First-principles data

PBEsol gives YLuCo₂C₂ (Fmmm) a mixing enthalpy with respect to P42/mmc YCoC and P42/mmc LuCoC of 4.363 meV/atom, a Voigt-Reuss-Hill Poisson ratio ν_VRH of 0.312, a longitudinal acoustic velocity (polycrystalline average) of 5.546 km/s, a polycrystalline shear wave velocity of 2.898 km/s and a θ_D from the mean sound velocity of 398.9 K.